Simulation summary

compound  system  functional  remark  low-frequency dielectric constant for E ⊥ c, clamped cell  low-frequency dielectric constant for E ∥ c, clamped cell
wurtzite Al₀.₇₅Sc₀.₂₅N alloyed with Lu at 12.5% of the cation sites  σ = 0, single SQS configuration, Al₃₀Sc₁₂Lu₆N₄₈  DFT-HSE06  -  9.41  13.67
wurtzite Al0.67Sc0.33N with Hf on 4.17% of the cation sites and C on 4.17% of the anion sites  stress-free, one quasi-random Al30Sc16Hf2C2N46 cell  DFT (LDA)  -  10.29  16.18
wurtzite-type AlN with strontium substituted on 4.17% and zirconium on 4.17% of the cation sites  σ = 0, single SQS configuration, Al₄₄Sr₂Zr₂N₄₈  DFT-r2SCAN  -  8.55  11.12
wurtzite-type ZnO with lithium substituted on 16.7% and scandium on 16.7% of the cation sites  σ = 0, single SQS configuration, Zn₃₂Li₈Sc₈O₄₈  r2SCAN+rVV10  not checked against measurements  9.01  13.44
wurtzite-type AlN with strontium substituted on 8.33% and germanium on 8.33% of the cation sites  σ = 0, single SQS configuration, Al₄₀Sr₄Ge₄N₄₈  r2SCAN+rVV10  -  8.74  11.15
wurtzite-type Al₀.₇₅Sc₀.₂₅N with zinc substituted on 2.08% and hafnium on 2.08% of the cation sites  σ = 0, single SQS configuration, Al₃₄Sc₁₂HfZnN₄₈  DFT (LDA)  -  9.60  12.87
wurtzite-type GaN containing Si at 12.5% of cation sites and charge-balancing cation vacancies at 4.17% of cation sites  σ = 0, single SQS configuration, Ga₄₀Si₆N₄₈  DFT-r2SCAN  not checked against measurements  9.59  10.61
wurtzite Al₀.₇₅Sc₀.₂₅N with 2.08% of the anions replaced by P  σ = 0, single SQS configuration, Al₃₆Sc₁₂PN₄₇  DFT (LDA)  -  9.62  13.08
wurtzite Al0.75Sc0.25N with As on 8.33% of the anion sites  stress-free, one quasi-random Al36Sc12N44As4 cell  DFT-r2SCAN  -  10.43  14.66
wurtzite-type GaN with beryllium substituted on 4.17% and tin on 4.17% of the cation sites  σ = 0, single SQS configuration, Ga₄₄Be₂Sn₂N₄₈  r2SCAN+rVV10  not checked against measurements  9.78  10.82
wurtzite AlN with Dy on 4.17% of the cation sites  stress-free, one quasi-random Al46Dy2N48 cell  DFT-HSE06  -  8.06  9.60
wurtzite GaN with Ca on 8.33% of the cation sites and Zr on 8.33% of the cation sites  stress-free, one quasi-random Ga40Ca4Zr4N48 cell  DFT-r2SCAN  not checked against measurements  10.66  12.73
wurtzite-type AlN with zinc substituted on 8.33% and hafnium on 8.33% of the cation sites  (0001) film, in-plane biaxial strain -2%, a single quasi-random Al₄₀Zn₄Hf₄N₄₈ configuration  DFT (LDA)  not checked against measurements  8.67  11.20
wurtzite AlN alloyed with Sc at 8.33% of the cation sites  (0001) film, in-plane biaxial strain +2%, a single quasi-random Al₄₄Sc₄N₄₈ configuration  DFT-r2SCAN  not checked against measurements  8.56  10.63
wurtzite-type GaN with calcium substituted on 33.3% and niobium on 16.7% of the cation sites  σ = 0, single SQS configuration, Ga₂₄Ca₁₆Nb₈N₄₈  DFT (LDA)  not checked against measurements  14.59  15.97
wurtzite-type AlN with magnesium substituted on 4.17% and titanium on 4.17% of the cation sites  σ = 0, single SQS configuration, Al₄₄Mg₂Ti₂N₄₈  DFT-HSE06  -  8.06  9.77